DFT results

We ran r2SCAN+rVV10 shifted to the HSE06 gap on C16H12N4O4Zn [C2/c] and found that its refractive index in the long-wavelength limit is 1.77, its high-frequency dielectric constant is 3.13, its n at 589 nm is 1.81, its birefringence in the long-wavelength limit is 0.285, its 589 nm birefringence is 0.320 and its Abbe value is 23.
We ran r²SCAN on ScPt6Cu5 [P2/m] and found that its reflectivity at 450 nm is 54 %, its reflectivity at 550 nm is 57 %, its reflectivity at 633 nm is 62 % and its reflectivity at 650 nm is 63 %.
When RhCuAg [P4/nmm] is calculated with r²SCAN, the N(EF) is 0.60 per eV per atom.
We ran r²SCAN on Ca2ScAu4Ga3 [P-4m2] and found that its average net Bader charge per Ca atom is 1.45 e, its average net Bader charge per Sc atom is 1.56 e, its average net Bader charge per Au atom is -1.25 e and its average net Bader charge per Ga atom is 0.18 e.